Computed values

* Sc$_5$RhPd$_4$ in P4/mmm, -2% biaxial strain in the (100) plane: DFT (r2SCAN) density of states N(E) averaged over approximately E$_F$ ± 0.2 eV 0.567 states/eV per atom, average in-plane normal stress (+ tensile, − compressive) -3.297 GPa
* IrCu$_5$ in R32, -1.5% biaxial strain in the (10-10) plane: hybrid DFT (HSE06) atomic volume 12.3 Å³ per atom
* MgCrF5 in C2/c, on the lattice of MnCrF5: HSEsol calculated E$_g$ 4.54 eV
* body-centered cubic Mo, -2.25% biaxial strain in the (111) plane: TPSS density of states N(E) averaged over approximately E$_F$ ± 0.2 eV 0.599 states/eV per atom, average v$_F$ 8.145 10⁵ m/s
* Ta2NbWCo8 in P-4m2: SevenNet-0 (machine-learned potential) E$_f$ -0.20 eV/atom
* SrPt$_2$O$_6$ in P-31m: DFT-PBEsol calculated E$_g$ 0.00 eV
* CdMg$_3$O$_4$ in Pmm2: DFT-PBEsol E$_f$ -2.26 eV/atom
* cubic KCdF3 in Pm-3m, on the lattice of RbCdF3: DD-r²SCANH calculated lowest direct bandgap 9.922 eV, median optical transition energy E$_{med}$ 19.55 eV